Calculated properties

rev-vdW-DF2 predicts that CH3CCH(ads) on Mo(321) (remark: this method missed its lab check on binding energies) has a harmonic free energy of adsorption at 10 Pa (200 °C) of -2.44 eV, a harmonic free energy of adsorption at 10 Pa (300 °C) of -2.17 eV and a harmonic free energy of adsorption at 10 Pa (400 °C) of -1.90 eV.
optB88-vdW//rev-vdW-DF2 predicts that chd adsorbed on Al-terminated γ-TiAl(110) (chd: 1,3-cyclohexadiene) (remark: the same calculation in rev-vdW-DF2 missed its lab check on binding energies) has a harmonic free energy of adsorption at 10 Pa (200 °C) of 0.49 eV, a harmonic free energy of adsorption at 10 Pa (300 °C) of 0.73 eV and a harmonic free energy of adsorption at 10 Pa (400 °C) of 0.96 eV.
optB88-vdW//rev-vdW-DF2 gives SiCl4 on the mixed nickel/silicon-terminated NiSi (111) surface (remark: the same calculation in rev-vdW-DF2 missed its lab check on binding energies) a harmonic free energy of adsorption at 10 Pa (200 °C) of 0.66 eV, a harmonic free energy of adsorption at 10 Pa (300 °C) of 0.89 eV and a harmonic free energy of adsorption at 10 Pa (400 °C) of 1.11 eV.
RPBE//rev-vdW-DF2 gives Ru(tmm)(CO)3 adsorbed on Ru(10-15) (tmm: trimethylenemethane) (remark: the same calculation in rev-vdW-DF2 missed its lab check on binding energies) a harmonic free energy of adsorption at 10 Pa (200 °C) of -0.85 eV, a harmonic free energy of adsorption at 10 Pa (300 °C) of -0.55 eV and a harmonic free energy of adsorption at 10 Pa (400 °C) of -0.26 eV.
r²SCAN+rVV10//rev-vdW-DF2 predicts that MoCl5 adsorbate on the silicon-terminated (112) face of tetragonal-phase MoSi2 (remark: the same calculation in rev-vdW-DF2 missed its lab check on binding energies; some starts fell apart, so it may be short-lived) has a harmonic free energy of adsorption at 10 Pa (200 °C) of -2.29 eV, a harmonic free energy of adsorption at 10 Pa (300 °C) of -2.00 eV and a harmonic free energy of adsorption at 10 Pa (400 °C) of -1.71 eV.
rev-vdW-DF2 predicts that AlH2(N,N'-dimethylacetamidinato) on the (111) surface of iridium (Me-amd: N,N'-dimethylacetamidinate) (remark: this method missed its lab check on binding energies; a bond is so stretched that an adsorbate may be little more than its pieces) has a harmonic free energy of adsorption at 10 Pa (200 °C) of -2.78 eV, a harmonic free energy of adsorption at 10 Pa (300 °C) of -2.51 eV and a harmonic free energy of adsorption at 10 Pa (400 °C) of -2.24 eV.
rev-vdW-DF2 predicts that RuF5/RuAl(100) (Al-terminated) (remark: this method missed its lab check on binding energies) has a harmonic free energy of adsorption at 10 Pa (200 °C) of -7.45 eV, a harmonic free energy of adsorption at 10 Pa (300 °C) of -7.16 eV and a harmonic free energy of adsorption at 10 Pa (400 °C) of -6.87 eV.
optB88-vdW//rev-vdW-DF2 predicts that Pt(CH3)3Cp adsorbed on Si-terminated PtSi(011) (axes b < a < c) (remark: the same calculation in rev-vdW-DF2 missed its lab check on binding energies) has a harmonic free energy of adsorption at 10 Pa (200 °C) of 0.48 eV, a harmonic free energy of adsorption at 10 Pa (300 °C) of 0.76 eV and a harmonic free energy of adsorption at 10 Pa (400 °C) of 1.04 eV.
optB88-vdW//rev-vdW-DF2 gives atomic I adsorbed on Ru/Si-terminated CsCl-type RuSi(110) (remark: the same calculation in rev-vdW-DF2 missed its lab check on binding energies) a harmonic free energy of adsorption at 10 Pa (200 °C) of -1.68 eV, a harmonic free energy of adsorption at 10 Pa (300 °C) of -1.48 eV and a harmonic free energy of adsorption at 10 Pa (400 °C) of -1.28 eV.
optB88-vdW//rev-vdW-DF2 gives Al(CH3CH(CH2)CH3)2(CH3CH(CH3)O) adsorbed on Al-terminated Al3Ti(110) (remark: the same calculation in rev-vdW-DF2 missed its lab check on binding energies; some starts fell apart, so it may be short-lived) a harmonic free energy of adsorption at 10 Pa (200 °C) of -0.64 eV, a harmonic free energy of adsorption at 10 Pa (300 °C) of -0.34 eV and a harmonic free energy of adsorption at 10 Pa (400 °C) of -0.04 eV.
optB88-vdW//rev-vdW-DF2 gives SiH2Cl2(ads) on Cu(111) (remark: the same calculation in rev-vdW-DF2 missed its lab check on binding energies) a harmonic free energy of adsorption at 10 Pa (200 °C) of 0.82 eV, a harmonic free energy of adsorption at 10 Pa (300 °C) of 1.07 eV and a harmonic free energy of adsorption at 10 Pa (400 °C) of 1.31 eV.
RPBE//rev-vdW-DF2 gives HCHO adsorbed on Al/Co-terminated CoAl(110) (remark: the same calculation in rev-vdW-DF2 missed its lab check on binding energies) a harmonic free energy of adsorption at 10 Pa (200 °C) of 0.40 eV, a harmonic free energy of adsorption at 10 Pa (300 °C) of 0.67 eV and a harmonic free energy of adsorption at 10 Pa (400 °C) of 0.93 eV.
r²SCAN+rVV10//rev-vdW-DF2 gives HCN(ads) on Rh(111) (remark: the same calculation in rev-vdW-DF2 missed its lab check on binding energies; the slab's lower magnetic state isn't used) a harmonic free energy of adsorption at 10 Pa (200 °C) of -0.57 eV, a harmonic free energy of adsorption at 10 Pa (300 °C) of -0.32 eV and a harmonic free energy of adsorption at 10 Pa (400 °C) of -0.07 eV.
rev-vdW-DF2 predicts that CH3CCH/Mo5Si3(110) (Si-terminated) (remark: this method missed its lab check on binding energies) has a harmonic free energy of adsorption at 10 Pa (200 °C) of -1.28 eV, a harmonic free energy of adsorption at 10 Pa (300 °C) of -1.01 eV and a harmonic free energy of adsorption at 10 Pa (400 °C) of -0.73 eV.
rev-vdW-DF2 gives SiH3OH adsorbed on W(110) (remark: this method missed its lab check on binding energies; some starts fell apart, so it may be short-lived) a harmonic free energy of adsorption at 10 Pa (200 °C) of -1.58 eV, a harmonic free energy of adsorption at 10 Pa (300 °C) of -1.31 eV and a harmonic free energy of adsorption at 10 Pa (400 °C) of -1.05 eV.
rev-vdW-DF2 gives TiBr4 adsorbed on Si-terminated TiSi(210) (axes b < c < a) (remark: this method missed its lab check on binding energies) a harmonic free energy of adsorption at 10 Pa (200 °C) of -1.16 eV, a harmonic free energy of adsorption at 10 Pa (300 °C) of -0.88 eV and a harmonic free energy of adsorption at 10 Pa (400 °C) of -0.62 eV.
r²SCAN+rVV10//rev-vdW-DF2 predicts that adsorbed HF on Si–Ti-terminated C54-TiSi2(131) (lattice constants ordered a < b < c) (remark: the same calculation in rev-vdW-DF2 missed its lab check on binding energies) has a harmonic free energy of adsorption at 10 Pa (200 °C) of 0.10 eV, a harmonic free energy of adsorption at 10 Pa (300 °C) of 0.32 eV and a harmonic free energy of adsorption at 10 Pa (400 °C) of 0.53 eV.
r²SCAN+rVV10//rev-vdW-DF2 gives C2H2 adsorbed on Si-terminated CoSi2(111) (remark: the same calculation in rev-vdW-DF2 missed its lab check on binding energies) a harmonic free energy of adsorption at 10 Pa (200 °C) of -1.52 eV, a harmonic free energy of adsorption at 10 Pa (300 °C) of -1.25 eV and a harmonic free energy of adsorption at 10 Pa (400 °C) of -0.99 eV.
r²SCAN+rVV10//rev-vdW-DF2 predicts that atomic F adsorbate on the NbSi2(10-12) surface with Si termination (remark: the same calculation in rev-vdW-DF2 missed its lab check on binding energies) has a harmonic free energy of adsorption at 10 Pa (200 °C) of -4.04 eV, a harmonic free energy of adsorption at 10 Pa (300 °C) of -3.83 eV and a harmonic free energy of adsorption at 10 Pa (400 °C) of -3.62 eV.
rev-vdW-DF2 gives WBr3 adsorbate on the silicon-terminated (112) face of tetragonal-phase WSi2 (remark: this method missed its lab check on binding energies) a harmonic free energy of adsorption at 10 Pa (200 °C) of -4.18 eV, a harmonic free energy of adsorption at 10 Pa (300 °C) of -3.88 eV and a harmonic free energy of adsorption at 10 Pa (400 °C) of -3.59 eV.
optB88-vdW//rev-vdW-DF2 gives Al(CH3CH(CH2)CH3)2(Me-amd) adsorbed on Al/Sc-terminated Al3Sc(111) (Me-amd: N,N'-dimethylacetamidinate) (remark: the same calculation in rev-vdW-DF2 missed its lab check on binding energies) a harmonic free energy of adsorption at 10 Pa (200 °C) of -0.01 eV, a harmonic free energy of adsorption at 10 Pa (300 °C) of 0.34 eV and a harmonic free energy of adsorption at 10 Pa (400 °C) of 0.68 eV.
RPBE//rev-vdW-DF2 gives Cu(hfac)(vtms) adsorbed on Al-terminated θ-CuAl2(001) (hfac: hexafluoroacetylacetonate, vtms: vinyltrimethylsilane, SiC5H12) (remark: the same calculation in rev-vdW-DF2 missed its lab check on binding energies) a harmonic free energy of adsorption at 10 Pa (200 °C) of 0.28 eV, a harmonic free energy of adsorption at 10 Pa (300 °C) of 0.59 eV and a harmonic free energy of adsorption at 10 Pa (400 °C) of 0.90 eV.
rev-vdW-DF2 gives Rh(Me-amd)(CO)2 adsorbed on Si-terminated MnP-type RhSi(011) (axes b < a < c) (Me-amd: N,N'-dimethylacetamidinate) (remark: this method missed its lab check on binding energies; some starts fell apart, so it may be short-lived) a harmonic free energy of adsorption at 10 Pa (200 °C) of -2.01 eV, a harmonic free energy of adsorption at 10 Pa (300 °C) of -1.69 eV and a harmonic free energy of adsorption at 10 Pa (400 °C) of -1.37 eV.
rev-vdW-DF2 predicts that AlH3(N(CH3)3) adsorbed on the Ni(111) surface (remark: this method missed its lab check on binding energies) has a harmonic free energy of adsorption at 10 Pa (200 °C) of -1.65 eV, a harmonic free energy of adsorption at 10 Pa (300 °C) of -1.39 eV and a harmonic free energy of adsorption at 10 Pa (400 °C) of -1.13 eV.